Computed values

At the rev-vdW-DF2 level, the band of the Si-N stretch of NH2 bonded to Hf and Si (mixed with the motion of the slab's own bonds; symmetric Si-N stretch of N bonded to Hf and two Si; 5 modes per cell) at the reacting site after the step N-HfCl2(NH2)* + NH3 → N-HfCl(NH2)2* + HCl (earlier: HfCl4 binds at N-H and loses Cl as HCl, then NH3 replaces the grafted group's Cl with NH2, releasing HCl) on β-Si3N4(0001) with NH2 and NH coverages of 6.0 and 6.0 nm⁻² (simulation cell of 1.5 nm²) (remark: the product may have lower forms) shows an average length of the bonds undergoing the stretching vibration of 1.766 Å.